Relaxed structures from a DFT study of Ni substituting for Si at the (114)[1-10] symmetric tilt grain boundary in C11b WSi2

They can include metastable forms and reference structures, such as a clean host or a free molecule. Learned potentials proposed many of the starting structures, and made any amorphous part.

A periodic cell (NiSi95W48), relaxed in r2SCAN with the first 24 atoms held:
144
Lattice="6.8128 -5.9878 0 6.8128 5.9878 0 0 0 24.0096" pbc="T T T"
Si 7.663 -3.423 0.211
Si 5.392 2.565 0.211
Si 9.934 2.565 0.211
W 2.41 -1.005 0.593
W 6.952 -1.005 0.593
W 11.494 -1.005 0.593
Si 2.732 1.498 1.086
Si 7.274 1.498 1.086
Si 11.815 1.498 1.086
Si 4.811 -1.777 1.706
Si 9.353 -1.777 1.706
Si 7.082 4.211 1.706
Si 1.899 0.114 22.129
Si 6.441 0.114 22.129
Si 10.982 0.114 22.129
Si 6.487 -2.533 22.416
Si 4.215 3.455 22.416
Si 8.757 3.455 22.416
W 6.388 -5.093 22.952
W 4.117 0.895 22.952
W 8.659 0.895 22.952
Si 4.546 -1.522 23.356
Si 9.088 -1.522 23.356
Si 6.817 4.466 23.356
W 7.189 -5.238 2.114
W 9.46 0.749 2.115
W 4.918 0.75 2.115
Si 7.092 -2.68 2.599
Si 4.821 3.308 2.6
Si 9.364 3.307 2.598
Si 2.598 -0.093 3.08
Si 7.14 -0.095 3.079
Si 11.682 -0.094 3.08
W 4.847 -3.519 3.573
W 9.389 -3.517 3.575
W 7.118 2.47 3.574
Si 4.854 -0.934 4.106
Si 9.396 -0.934 4.109
Si 7.126 5.055 4.106
Si 7.115 -4.37 4.554
Si 4.844 1.619 4.555
Si 9.386 1.617 4.557
W 2.58 -1.8 5.061
W 7.121 -1.801 5.062
W 4.849 4.188 5.066
Si 2.57 0.77 5.576
Si 7.111 0.762 5.57
Si 11.65 0.763 5.572
Si 4.839 -2.65 6.048
Si 7.112 3.339 6.047
Si 9.381 -2.646 6.055
W 0.296 -0.075 6.534
W 4.837 -0.075 6.538
W 9.374 -0.075 6.546
Si 7.104 -3.489 7.065
Si 4.83 2.506 7.071
Si 9.376 2.497 7.067
Si 2.558 -0.916 7.536
Si 7.095 -0.926 7.545
Si 11.64 -0.912 7.553
W 2.558 1.643 8.044
W 7.092 1.633 8.034
W 11.642 1.632 8.036
Si 4.819 -1.758 8.536
Si 7.089 4.23 8.524
Si 9.349 -1.769 8.56
Si 7.105 -5.213 8.987
Si 4.825 0.787 8.979
Si 9.374 0.766 9.004
W 7.051 -2.652 9.485
W 9.344 3.348 9.476
W 4.794 3.366 9.497
Si 2.574 -0.098 10.066
Si 7.08 -0.124 10.079
Si 11.602 -0.128 10.144
Si 4.823 -3.462 10.419
Si 7.101 2.545 10.412
Si 9.321 -3.41 10.522
W 4.846 -0.859 10.971
W 9.335 -0.87 11.022
W 7.188 5.109 10.956
Si 4.571 1.583 11.338
Si 9.089 1.569 11.348
Si 6.815 -4.444 11.371
Ni 8.06 -2.834 12.339
Si 3.731 -2.608 12.282
Si 5.991 3.433 12.273
W 2.341 0.813 12.518
W 6.759 1.025 12.553
W 11.218 0.975 12.604
Si 6.48 -1.433 12.949
Si 1.83 -1.583 13.093
Si 10.878 -1.547 13.073
Si 6.574 -4.185 13.681
Si 4.349 1.754 13.705
Si 8.869 1.766 13.729
W 4.218 -0.788 14.105
W 8.772 -0.73 14.125
W 6.478 5.239 14.119
Si 8.862 -3.317 14.506
Si 4.318 -3.329 14.608
Si 6.58 2.668 14.603
Si 1.978 0.092 15.044
Si 6.525 0.073 15.063
Si 11.055 0.077 15.079
W 6.537 -2.469 15.575
W 4.264 3.488 15.572
W 8.806 3.513 15.59
Si 6.527 -5.053 16.094
Si 4.242 0.915 16.102
Si 8.793 0.925 16.104
Si 8.794 -1.628 16.53
Si 6.526 4.365 16.549
Si 4.26 -1.639 16.56
W 8.782 -4.192 17.045
W 6.508 1.798 17.058
W 11.055 1.792 17.067
Si 1.967 -0.764 17.561
Si 6.516 -0.768 17.559
Si 11.051 -0.771 17.563
Si 6.509 -3.335 18.032
Si 4.236 2.646 18.04
Si 8.779 2.647 18.046
W 4.232 0.073 18.532
W 8.776 0.073 18.536
W 13.314 0.074 18.534
Si 4.226 -2.5 19.062
Si 8.768 -2.498 19.056
Si 6.496 3.491 19.06
Si 1.956 0.919 19.534
Si 6.5 0.915 19.541
Si 11.041 0.915 19.544
W 1.946 -1.634 20.033
W 6.488 -1.636 20.031
W 11.029 -1.637 20.031
Si 6.5 -4.227 20.518
Si 4.229 1.759 20.519
Si 8.771 1.76 20.521
Si 4.195 -0.77 20.98
Si 8.735 -0.77 20.979
Si 6.466 5.219 20.979
W 4.246 -3.349 21.5
W 8.787 -3.349 21.496
W 6.516 2.639 21.499

A periodic cell (NiSi95W48), relaxed in r2SCAN with the first 24 atoms held:
144
Lattice="6.8128 -5.9878 0 6.8128 5.9878 0 0 0 24.0096" pbc="T T T"
Si 7.663 -3.423 0.211
Si 5.392 2.565 0.211
Si 9.934 2.565 0.211
W 2.41 -1.005 0.593
W 6.952 -1.005 0.593
W 11.494 -1.005 0.593
Si 2.732 1.498 1.086
Si 7.274 1.498 1.086
Si 11.815 1.498 1.086
Si 4.811 -1.777 1.706
Si 9.353 -1.777 1.706
Si 7.082 4.211 1.706
Si 1.899 0.114 22.129
Si 6.441 0.114 22.129
Si 10.982 0.114 22.129
Si 6.487 -2.533 22.416
Si 4.215 3.455 22.416
Si 8.757 3.455 22.416
W 6.388 -5.093 22.952
W 4.117 0.895 22.952
W 8.659 0.895 22.952
Si 4.546 -1.522 23.356
Si 9.088 -1.522 23.356
Si 6.817 4.466 23.356
W 7.208 -5.235 2.112
W 4.938 0.754 2.112
W 9.48 0.754 2.11
Si 7.108 -2.677 2.597
Si 4.838 3.313 2.599
Si 9.379 3.311 2.599
Si 2.621 -0.093 3.078
Si 7.163 -0.09 3.079
Si 11.706 -0.091 3.079
W 4.873 -3.515 3.568
W 9.416 -3.517 3.565
W 7.144 2.475 3.569
Si 4.888 -0.929 4.104
Si 9.43 -0.928 4.102
Si 7.159 5.064 4.113
Si 7.149 -4.364 4.554
Si 4.879 1.624 4.553
Si 9.42 1.624 4.554
W 2.618 -1.795 5.064
W 7.16 -1.794 5.052
W 4.89 4.194 5.062
Si 2.611 0.766 5.562
Si 7.155 0.771 5.57
Si 11.699 0.77 5.57
Si 9.429 -2.643 6.04
Si 4.888 -2.641 6.05
Si 7.157 3.347 6.054
W 0.346 -0.065 6.542
W 4.882 -0.066 6.534
W 9.432 -0.066 6.526
Si 7.159 -3.487 7.056
Si 4.888 2.507 7.061
Si 9.432 2.501 7.069
Si 2.611 -0.915 7.548
Si 7.155 -0.908 7.541
Si 11.706 -0.898 7.556
W 2.62 1.633 8.014
W 11.699 1.646 8.029
W 7.161 1.652 8.038
Si 4.885 -1.758 8.54
Si 9.421 -1.751 8.508
Si 7.155 4.259 8.539
Si 4.901 0.787 8.98
Si 9.467 0.76 8.983
Si 7.14 -5.135 9.102
W 7.155 -2.58 9.436
W 9.414 3.339 9.519
W 4.848 3.359 9.489
Si 2.611 -0.1 10.081
Si 7.169 -0.114 10.13
Si 11.766 -0.063 10.215
Si 4.984 -3.485 10.43
Si 9.391 -3.492 10.374
Si 7.143 2.571 10.416
W 9.518 -0.932 10.949
W 4.923 -0.864 10.986
W 7.254 5.102 10.97
Si 9.027 1.464 11.335
Si 4.562 1.574 11.33
Ni 6.758 -4.303 11.482
Si 3.617 -2.625 12.143
Si 8.201 -2.666 12.171
Si 5.975 3.437 12.222
W 2.243 0.914 12.528
W 6.633 1.018 12.629
W 11.075 0.942 12.68
Si 1.814 -1.551 13.118
Si 6.357 -1.488 13.082
Si 10.888 -1.546 13.108
Si 6.474 -4.258 13.652
Si 4.29 1.76 13.7
Si 8.799 1.755 13.709
W 4.159 -0.771 14.114
W 8.671 -0.798 14.088
W 6.419 5.21 14.119
Si 8.773 -3.354 14.569
Si 4.236 -3.334 14.592
Si 6.517 2.664 14.617
Si 1.924 0.085 15.062
Si 6.463 0.078 15.086
Si 10.999 0.074 15.091
W 6.483 -2.499 15.559
W 4.203 3.492 15.579
W 8.755 3.5 15.592
Si 6.467 -5.061 16.089
Si 4.197 0.915 16.104
Si 8.737 0.918 16.103
Si 8.741 -1.641 16.536
Si 4.21 -1.642 16.555
Si 6.474 4.355 16.55
W 8.735 -4.202 17.059
W 6.468 1.783 17.072
W 11.005 1.782 17.075
Si 1.928 -0.773 17.564
Si 6.471 -0.781 17.563
Si 11.009 -0.779 17.569
Si 6.467 -3.351 18.041
Si 4.197 2.639 18.045
Si 8.741 2.641 18.051
W 4.2 0.066 18.536
W 8.738 0.063 18.531
W 13.28 0.067 18.534
Si 4.197 -2.504 19.064
Si 8.738 -2.504 19.06
Si 6.467 3.485 19.065
Si 1.93 0.911 19.542
Si 6.472 0.908 19.547
Si 11.013 0.91 19.546
W 1.924 -1.639 20.034
W 6.466 -1.641 20.031
W 11.006 -1.64 20.034
Si 6.481 -4.231 20.52
Si 4.21 1.757 20.521
Si 8.752 1.756 20.522
Si 4.179 -0.774 20.982
Si 8.72 -0.775 20.981
Si 6.449 5.215 20.98
W 4.233 -3.352 21.503
W 8.775 -3.352 21.501
W 6.504 2.636 21.503

A periodic cell (NiSi95W48), relaxed in r2SCAN with the first 24 atoms held:
144
Lattice="6.8128 -5.9878 0 6.8128 5.9878 0 0 0 24.0096" pbc="T T T"
Si 7.663 -3.423 0.211
Si 5.392 2.565 0.211
Si 9.934 2.565 0.211
W 2.41 -1.005 0.593
W 6.952 -1.005 0.593
W 11.494 -1.005 0.593
Si 2.732 1.498 1.086
Si 7.274 1.498 1.086
Si 11.815 1.498 1.086
Si 4.811 -1.777 1.706
Si 9.353 -1.777 1.706
Si 7.082 4.211 1.706
Si 1.899 0.114 22.129
Si 6.441 0.114 22.129
Si 10.982 0.114 22.129
Si 6.487 -2.533 22.416
Si 4.215 3.455 22.416
Si 8.757 3.455 22.416
W 6.388 -5.093 22.952
W 4.117 0.895 22.952
W 8.659 0.895 22.952
Si 4.546 -1.522 23.356
Si 9.088 -1.522 23.356
Si 6.817 4.466 23.356
W 7.199 -5.243 2.115
W 4.929 0.745 2.115
W 9.47 0.745 2.115
Si 7.101 -2.687 2.598
Si 4.83 3.301 2.599
Si 9.372 3.301 2.598
Si 2.611 -0.104 3.078
Si 7.152 -0.104 3.078
Si 11.695 -0.103 3.079
W 4.861 -3.529 3.572
W 9.403 -3.529 3.571
W 7.132 2.459 3.571
Si 4.873 -0.947 4.106
Si 9.414 -0.946 4.106
Si 7.144 5.043 4.107
Si 7.133 -4.383 4.554
Si 4.863 1.605 4.554
Si 9.404 1.604 4.554
W 2.6 -1.817 5.062
W 7.142 -1.817 5.063
W 4.871 4.172 5.062
Si 2.593 0.746 5.565
Si 7.134 0.745 5.569
Si 11.675 0.747 5.572
Si 9.406 -2.668 6.047
Si 7.136 3.319 6.046
Si 4.864 -2.668 6.051
W 0.322 -0.097 6.536
W 4.864 -0.097 6.539
W 9.403 -0.097 6.538
Si 7.131 -3.514 7.067
Si 4.862 2.48 7.064
Si 9.404 2.475 7.068
Si 2.587 -0.943 7.539
Si 7.127 -0.948 7.549
Si 11.672 -0.936 7.547
W 2.59 1.606 8.022
W 7.127 1.607 8.031
W 11.671 1.609 8.036
Si 4.852 -1.789 8.542
Si 9.384 -1.79 8.532
Si 7.124 4.205 8.525
Si 7.133 -5.228 9.006
Si 9.409 0.743 8.989
Si 4.863 0.753 8.982
W 7.102 -2.674 9.495
W 4.832 3.33 9.492
W 9.377 3.317 9.491
Si 7.125 -0.152 10.097
Si 2.594 -0.143 10.076
Si 11.661 -0.143 10.122
Si 4.882 -3.487 10.44
Si 9.397 -3.498 10.409
Si 7.128 2.507 10.413
W 7.194 5.064 10.949
W 4.898 -0.892 10.988
W 9.42 -0.922 10.981
Si 9.098 1.515 11.359
Si 4.601 1.554 11.36
Si 6.788 -4.527 11.471
Si 8.238 -2.697 12.281
Si 3.706 -2.616 12.264
Si 6.008 3.378 12.276
W 2.338 0.898 12.489
W 11.225 0.94 12.574
W 6.767 0.951 12.567
Si 6.333 -1.584 13.13
Si 10.889 -1.552 13.076
Si 1.819 -1.536 13.085
Ni 6.702 -3.977 13.584
Si 4.306 1.785 13.725
Si 8.876 1.771 13.725
W 4.16 -0.757 14.11
W 8.715 -0.764 14.104
W 6.42 5.236 14.076
Si 4.449 -3.359 14.556
Si 8.735 -3.357 14.611
Si 6.563 2.679 14.603
Si 1.913 0.106 15.029
Si 6.495 0.097 15.085
Si 11.046 0.103 15.056
W 4.236 3.514 15.567
W 8.783 3.517 15.575
W 6.51 -2.392 15.668
Si 6.498 -4.959 15.959
Si 4.213 0.929 16.111
Si 8.773 0.939 16.106
Si 6.503 4.399 16.525
Si 4.228 -1.623 16.557
Si 8.774 -1.608 16.552
W 8.761 -4.183 17.061
W 6.488 1.821 17.059
W 11.026 1.805 17.055
Si 11.04 -0.75 17.555
Si 1.942 -0.748 17.55
Si 6.489 -0.749 17.579
Si 6.486 -3.331 18.049
Si 4.216 2.663 18.041
Si 8.76 2.665 18.039
W 4.208 0.09 18.544
W 8.764 0.09 18.542
W 13.299 0.091 18.522
Si 4.212 -2.486 19.058
Si 8.751 -2.485 19.06
Si 6.482 3.506 19.053
Si 1.94 0.922 19.543
Si 6.485 0.926 19.544
Si 11.031 0.927 19.537
W 1.935 -1.627 20.033
W 6.477 -1.627 20.047
W 11.019 -1.626 20.033
Si 6.489 -4.221 20.516
Si 4.218 1.769 20.518
Si 8.762 1.768 20.519
Si 4.186 -0.765 20.981
Si 8.729 -0.764 20.98
Si 6.459 5.23 20.967
W 4.239 -3.345 21.503
W 8.781 -3.345 21.504
W 6.51 2.646 21.503

A periodic cell (NiSi95W48), relaxed in r2SCAN with the first 24 atoms held:
144
Lattice="6.8128 -5.9878 0 6.8128 5.9878 0 0 0 24.0096" pbc="T T T"
Si 7.663 -3.423 0.211
Si 5.392 2.565 0.211
Si 9.934 2.565 0.211
W 2.41 -1.005 0.593
W 6.952 -1.005 0.593
W 11.494 -1.005 0.593
Si 2.732 1.498 1.086
Si 7.274 1.498 1.086
Si 11.815 1.498 1.086
Si 4.811 -1.777 1.706
Si 9.353 -1.777 1.706
Si 7.082 4.211 1.706
Si 1.899 0.114 22.129
Si 6.441 0.114 22.129
Si 10.982 0.114 22.129
Si 6.487 -2.533 22.416
Si 4.215 3.455 22.416
Si 8.757 3.455 22.416
W 6.388 -5.093 22.952
W 4.117 0.895 22.952
W 8.659 0.895 22.952
Si 4.546 -1.522 23.356
Si 9.088 -1.522 23.356
Si 6.817 4.466 23.356
W 7.214 -5.237 2.108
W 4.944 0.75 2.109
W 9.486 0.751 2.111
Si 7.112 -2.68 2.598
Si 4.842 3.308 2.598
Si 9.384 3.308 2.598
Si 2.628 -0.097 3.077
Si 7.171 -0.097 3.078
Si 11.712 -0.097 3.078
W 4.88 -3.521 3.565
W 9.423 -3.522 3.56
W 7.154 2.466 3.564
Si 4.897 -0.935 4.103
Si 9.441 -0.936 4.105
Si 7.169 5.053 4.102
Si 7.16 -4.371 4.55
Si 4.888 1.617 4.55
Si 9.431 1.613 4.556
W 2.63 -1.805 5.059
W 7.173 -1.803 5.058
W 4.903 4.186 5.055
Si 2.625 0.761 5.561
Si 7.171 0.758 5.567
Si 11.71 0.761 5.569
Si 4.899 -2.652 6.045
Si 7.173 3.335 6.045
Si 9.443 -2.65 6.057
W 0.356 -0.08 6.525
W 4.907 -0.082 6.524
W 9.444 -0.086 6.534
Si 7.177 -3.491 7.059
Si 4.9 2.495 7.055
Si 9.45 2.49 7.064
Si 11.705 -0.924 7.549
Si 2.633 -0.915 7.551
Si 7.185 -0.927 7.555
W 2.641 1.61 7.973
W 7.184 1.626 8.023
W 11.719 1.638 8.027
Si 4.885 -1.755 8.52
Si 7.169 4.227 8.511
Si 9.437 -1.85 8.611
Si 7.243 -5.209 8.98
Si 9.476 0.742 8.973
Si 4.909 0.789 8.979
W 7.113 -2.648 9.495
W 9.401 3.345 9.509
W 4.919 3.38 9.488
Si 7.212 -0.119 10.136
Si 11.764 -0.093 10.117
Si 2.659 -0.006 10.173
Si 4.881 -3.461 10.413
Si 7.142 2.517 10.399
Ni 9.392 -3.545 10.472
W 4.992 -0.898 10.957
W 9.58 -0.886 10.959
W 7.265 5.068 10.957
Si 6.828 -4.487 11.31
Si 4.387 1.537 11.288
Si 9.048 1.489 11.335
Si 8.254 -2.609 12.117
Si 5.887 3.421 12.147
Si 3.676 -2.576 12.19
W 6.56 1.012 12.614
W 11.165 0.989 12.623
W 2.015 0.951 12.709
Si 1.801 -1.534 13.112
Si 6.383 -1.521 13.081
Si 10.897 -1.509 13.134
Si 6.527 -4.207 13.684
Si 4.23 1.75 13.699
Si 8.76 1.763 13.695
W 4.143 -0.769 14.114
W 8.686 -0.761 14.096
W 6.406 5.233 14.107
Si 4.221 -3.318 14.6
Si 8.753 -3.317 14.6
Si 6.477 2.68 14.592
Si 1.915 0.085 15.107
Si 6.448 0.091 15.073
Si 10.998 0.095 15.089
W 6.463 -2.474 15.575
W 4.188 3.511 15.584
W 8.733 3.506 15.579
Si 6.457 -5.051 16.102
Si 4.184 0.933 16.103
Si 8.724 0.93 16.099
Si 8.731 -1.624 16.548
Si 6.46 4.366 16.549
Si 4.19 -1.625 16.551
W 8.727 -4.195 17.084
W 6.456 1.796 17.07
W 10.997 1.796 17.071
Si 1.916 -0.769 17.573
Si 6.459 -0.766 17.566
Si 11.001 -0.767 17.569
Si 6.46 -3.339 18.047
Si 4.189 2.648 18.05
Si 8.729 2.648 18.048
W 4.189 0.073 18.539
W 8.73 0.075 18.535
W 13.272 0.074 18.537
Si 4.19 -2.497 19.065
Si 8.731 -2.496 19.066
Si 6.461 3.491 19.064
Si 1.923 0.917 19.549
Si 6.464 0.917 19.546
Si 11.006 0.916 19.547
W 1.918 -1.635 20.037
W 6.46 -1.634 20.035
W 11.003 -1.634 20.036
Si 6.476 -4.227 20.522
Si 4.206 1.761 20.523
Si 8.747 1.761 20.522
Si 4.175 -0.771 20.983
Si 8.717 -0.77 20.981
Si 6.446 5.218 20.982
W 4.23 -3.349 21.504
W 8.772 -3.349 21.505
W 6.501 2.638 21.504

A periodic cell (NiSi95W48), relaxed in r2SCAN with the first 24 atoms held:
144
Lattice="6.8128 -5.9878 0 6.8128 5.9878 0 0 0 24.0096" pbc="T T T"
Si 7.663 -3.423 0.211
Si 5.392 2.565 0.211
Si 9.934 2.565 0.211
W 2.41 -1.005 0.593
W 6.952 -1.005 0.593
W 11.494 -1.005 0.593
Si 2.732 1.498 1.086
Si 7.274 1.498 1.086
Si 11.815 1.498 1.086
Si 4.811 -1.777 1.706
Si 9.353 -1.777 1.706
Si 7.082 4.211 1.706
Si 1.899 0.114 22.129
Si 6.441 0.114 22.129
Si 10.982 0.114 22.129
Si 6.487 -2.533 22.416
Si 4.215 3.455 22.416
Si 8.757 3.455 22.416
W 6.388 -5.093 22.952
W 4.117 0.895 22.952
W 8.659 0.895 22.952
Si 4.546 -1.522 23.356
Si 9.088 -1.522 23.356
Si 6.817 4.466 23.356
W 7.2 -5.239 2.112
W 4.93 0.749 2.113
W 9.472 0.749 2.113
Si 7.101 -2.682 2.596
Si 4.831 3.307 2.598
Si 9.373 3.306 2.596
Si 2.612 -0.098 3.076
Si 7.154 -0.098 3.076
Si 11.696 -0.097 3.078
W 4.862 -3.522 3.571
W 9.405 -3.522 3.569
W 7.134 2.466 3.57
Si 4.874 -0.936 4.104
Si 9.416 -0.937 4.105
Si 7.145 5.051 4.103
Si 7.135 -4.374 4.55
Si 4.865 1.615 4.552
Si 9.407 1.614 4.553
W 2.603 -1.806 5.058
W 7.143 -1.805 5.056
W 4.874 4.184 5.06
Si 2.594 0.761 5.563
Si 7.136 0.758 5.566
Si 11.678 0.759 5.569
Si 4.866 -2.654 6.046
Si 9.409 -2.652 6.044
Si 7.138 3.333 6.045
W 0.323 -0.083 6.531
W 4.866 -0.081 6.535
W 9.409 -0.08 6.537
Si 7.132 -3.493 7.058
Si 4.865 2.496 7.064
Si 9.408 2.492 7.065
Si 2.59 -0.926 7.53
Si 7.132 -0.926 7.538
Si 11.674 -0.922 7.547
W 2.592 1.625 8.012
W 7.134 1.624 8.026
W 11.673 1.627 8.034
Si 4.854 -1.761 8.534
Si 9.393 -1.768 8.535
Si 7.125 4.221 8.527
Si 7.136 -5.217 8.983
Si 4.865 0.785 8.99
Si 9.413 0.764 8.99
W 7.109 -2.647 9.464
W 4.838 3.347 9.493
W 9.386 3.342 9.486
Si 2.59 -0.122 10.04
Si 7.131 -0.131 10.082
Si 11.666 -0.129 10.12
Si 4.885 -3.461 10.423
Si 9.388 -3.458 10.419
Si 7.147 2.529 10.411
W 4.894 -0.86 10.98
W 9.428 -0.891 10.999
W 7.185 5.103 10.957
Si 6.881 -4.408 11.39
Si 4.6 1.581 11.409
Si 9.142 1.553 11.364
Si 3.721 -2.599 12.256
Si 6.001 3.381 12.273
Si 8.362 -2.684 12.425
W 2.329 0.86 12.418
W 6.839 0.956 12.514
W 11.336 0.974 12.57
Si 1.814 -1.537 13.103
Si 6.398 -1.514 13.06
Si 10.887 -1.523 13.104
Si 8.875 1.791 13.73
Si 6.71 -4.209 13.777
Si 4.119 1.831 13.79
W 4.165 -0.767 14.099
W 8.711 -0.702 14.105
W 6.42 5.209 14.122
Ni 8.793 -3.412 14.502
Si 4.309 -3.323 14.605
Si 6.539 2.647 14.596
Si 1.937 0.206 15.006
Si 6.472 0.094 15.06
Si 11.032 0.089 15.088
W 6.467 -2.453 15.593
W 4.28 3.519 15.602
W 8.783 3.511 15.575
Si 6.502 -5.047 16.115
Si 4.194 0.938 16.111
Si 8.757 0.916 16.111
Si 8.773 -1.704 16.455
Si 4.22 -1.619 16.558
Si 6.505 4.37 16.559
W 8.748 -4.212 17.109
W 6.483 1.802 17.06
W 11.023 1.799 17.069
Si 1.944 -0.757 17.554
Si 6.499 -0.765 17.555
Si 11.018 -0.769 17.565
Si 6.486 -3.331 18.047
Si 4.208 2.656 18.047
Si 8.754 2.651 18.044
W 4.214 0.076 18.543
W 8.753 0.073 18.536
W 13.292 0.075 18.546
Si 8.749 -2.491 19.049
Si 4.206 -2.493 19.061
Si 6.479 3.493 19.062
Si 1.94 0.921 19.545
Si 6.483 0.917 19.541
Si 11.023 0.917 19.544
W 1.933 -1.634 20.036
W 6.474 -1.633 20.037
W 11.016 -1.634 20.041
Si 6.488 -4.225 20.521
Si 4.216 1.763 20.521
Si 8.758 1.759 20.517
Si 4.184 -0.769 20.981
Si 8.727 -0.77 20.978
Si 6.456 5.219 20.982
W 4.237 -3.348 21.507
W 8.779 -3.348 21.509
W 6.51 2.639 21.506

A periodic cell (NiSi95W48), relaxed in r2SCAN with the first 24 atoms held:
144
Lattice="6.8128 -5.9878 0 6.8128 5.9878 0 0 0 24.0096" pbc="T T T"
Si 7.663 -3.423 0.211
Si 5.392 2.565 0.211
Si 9.934 2.565 0.211
W 2.41 -1.005 0.593
W 6.952 -1.005 0.593
W 11.494 -1.005 0.593
Si 2.732 1.498 1.086
Si 7.274 1.498 1.086
Si 11.815 1.498 1.086
Si 4.811 -1.777 1.706
Si 9.353 -1.777 1.706
Si 7.082 4.211 1.706
Si 1.899 0.114 22.129
Si 6.441 0.114 22.129
Si 10.982 0.114 22.129
Si 6.487 -2.533 22.416
Si 4.215 3.455 22.416
Si 8.757 3.455 22.416
W 6.388 -5.093 22.952
W 4.117 0.895 22.952
W 8.659 0.895 22.952
Si 4.546 -1.522 23.356
Si 9.088 -1.522 23.356
Si 6.817 4.466 23.356
W 7.196 -5.237 2.107
W 9.468 0.75 2.108
W 4.926 0.751 2.107
Si 7.098 -2.68 2.593
Si 4.827 3.309 2.595
Si 9.369 3.308 2.59
Si 2.607 -0.093 3.072
Si 7.149 -0.097 3.071
Si 11.69 -0.095 3.075
W 4.856 -3.52 3.565
W 9.398 -3.518 3.567
W 7.128 2.468 3.563
Si 4.867 -0.933 4.094
Si 9.409 -0.934 4.1
Si 7.137 5.056 4.097
Si 7.127 -4.37 4.546
Si 4.856 1.62 4.545
Si 9.4 1.616 4.542
W 2.594 -1.801 5.043
W 7.137 -1.803 5.052
W 4.862 4.19 5.057
Si 7.128 0.761 5.55
Si 2.587 0.766 5.56
Si 11.666 0.764 5.565
Si 4.857 -2.65 6.036
Si 9.397 -2.648 6.044
Si 7.128 3.34 6.031
W 0.31 -0.073 6.521
W 4.858 -0.075 6.514
W 9.395 -0.078 6.532
Si 9.396 2.496 7.03
Si 7.12 -3.493 7.057
Si 4.853 2.506 7.057
Si 2.58 -0.911 7.516
Si 7.12 -0.924 7.527
Si 11.657 -0.915 7.548
W 2.582 1.643 8.029
W 7.117 1.631 8
W 11.663 1.626 8.03
Si 4.834 -1.762 8.499
Si 9.366 -1.762 8.542
Si 7.105 4.227 8.505
Si 7.14 -5.227 8.967
Si 4.861 0.785 8.958
Si 9.391 0.78 8.976
W 9.359 3.343 9.398
W 7.069 -2.656 9.477
W 4.815 3.36 9.5
Si 2.632 -0.116 10.091
Si 7.108 -0.107 10.054
Si 11.659 -0.12 10.149
Si 4.713 -3.43 10.428
Si 9.355 -3.431 10.444
Si 7.141 2.512 10.379
W 4.918 -0.865 10.909
W 9.397 -0.848 11.008
W 7.267 5.059 10.956
Si 6.774 -4.507 11.3
Si 9.156 1.667 11.349
Si 4.54 1.559 11.372
Si 6.031 3.381 12.249
Si 8.129 -2.558 12.272
W 6.817 0.972 12.495
Si 4.675 -2.571 12.607
W 2.135 1.01 12.593
W 11.196 0.98 12.639
Si 1.967 -1.523 13.016
Si 10.938 -1.534 13.081
Ni 6.473 -1.442 13.119
Si 6.576 -4.13 13.686
Si 4.308 1.712 13.739
Si 8.889 1.807 13.677
W 8.814 -0.719 14.123
W 6.476 5.232 14.096
W 4.142 -0.779 14.176
Si 8.829 -3.305 14.609
Si 6.569 2.646 14.58
Si 4.229 -3.366 14.744
Si 6.497 0.028 14.999
Si 1.933 0.089 15.076
Si 11.072 0.068 15.107
W 6.52 -2.509 15.64
W 4.257 3.5 15.578
W 8.774 3.505 15.574
Si 6.508 -5.053 16.104
Si 4.234 0.914 16.114
Si 8.761 0.921 16.099
Si 6.504 4.358 16.545
Si 4.229 -1.623 16.587
Si 8.782 -1.626 16.554
W 8.769 -4.197 17.082
W 6.497 1.788 17.053
W 11.037 1.785 17.109
Si 1.948 -0.768 17.573
Si 6.5 -0.768 17.558
Si 11.039 -0.775 17.573
Si 4.224 2.642 18.045
Si 8.759 2.644 18.048
Si 6.497 -3.339 18.067
W 4.219 0.07 18.548
W 8.764 0.072 18.544
W 13.302 0.068 18.541
Si 4.215 -2.502 19.081
Si 8.758 -2.499 19.069
Si 6.486 3.485 19.06
Si 6.49 0.914 19.541
Si 1.945 0.913 19.55
Si 11.03 0.907 19.564
W 1.935 -1.636 20.038
W 6.48 -1.635 20.045
W 11.024 -1.64 20.038
Si 6.493 -4.23 20.526
Si 4.223 1.758 20.524
Si 8.762 1.759 20.523
Si 4.187 -0.771 20.987
Si 8.729 -0.77 20.983
Si 6.459 5.216 20.984
W 4.24 -3.352 21.512
W 8.783 -3.351 21.506
W 6.511 2.639 21.502
